{"formula": "HfZrNb2O8", "sg": "Pm", "case": "neutral O vacancy (next to 2 Nb and 1 Zr), 24-atom cell", "xc": "DFT-PBEsol", "mean radial displacement of the defect's first coordination shell (positive outward) [Å]": -0.057, "displacement d_max of the most displaced host atom [Å]": 0.202}
{"formula": "SiGe", "sg": "P21/m", "case": "neutral Si-on-Ge antisite (next to 1 Ge and 3 Si), under +2% of biaxial strain in the (001) plane ({110} on the underlying cubic axes), 64-atom cell", "xc": "DFT-PBEsol", "mean radial displacement of the defect's first coordination shell (positive outward) [Å]": -0.039, "displacement d_max of the most displaced host atom [Å]": 0.040}